Calculated properties

Crystal  Symmetry  Case  Method  Remark  Result
ordered MnAs0.5Sb0.5  P-6m2  (11-20)-oriented surface, slab thickness = 3.7 Å  PBEsol  -  vacuum work function 4.60 eV
AgPbBr3  Pm  neutral Pb vacancy, 35-atom cell, from the pure elements  r2SCAN  -  E_form 3.64 eV
Bi3ScSe6  P2_1/m  -  PBEsol  -  shortest nearest-neighbor distance 2.757 Å
Sc3InS  R-3m  Bi substituting for In, 1 in 7  vdW-DF3-opt1  -  DOS within ~0.4 eV of E_F 0.790 states/eV per atom
In6Cu7  R-3m  (10-11)-oriented surface, slab thickness = 13.3 Å  r2SCAN+D3(BJ)-ATM  -  DOS within ~0.2 eV of E_F 0.286 states/eV per atom
Co6Ni3Cu  Amm2  -  r2SCAN  -  DOS within ~0.4 eV of E_F 0.770 states/eV per atom; spin polarization around the Fermi energy -64.17 %; max. atomic spin moment m_s 1.989 μ_B
Ru4TiSi2Ge  Pmmm  -  HSEsol  -  calculated bandgap 0.00 eV
Sn3Rh2RuU3  P-6  -  LDA  -  magnetization M 0.60 μ_B/atom
HfZrCoAs  P21/m  (100) surface, 9.9 Å film  mBEEF  doubtful: it includes the strain energy of another functional's geometry  specific surface energy 1.46 J/m2
Ga2B4As3Sb3  P3m1  neutral As antisite on the B site (As_{B}) (site 2 of 4), 36-atom host supercell  PBEsol  doubtful  total spin moment per cell 0.155 μ_B; max. atomic spin moment m_s 0.008 μ_B
InGaSe3  C2/m  sheet, 2 layers  r2SCAN  -  ionisation energy 6.31 eV
ordered TaW4.5Mo0.5  P-3m1  (10-10)-oriented surface, slab thickness = 3.9 Å  PET-MAD-S 1.6 (machine-learned potential)  -  specific surface energy 3.52 J/m2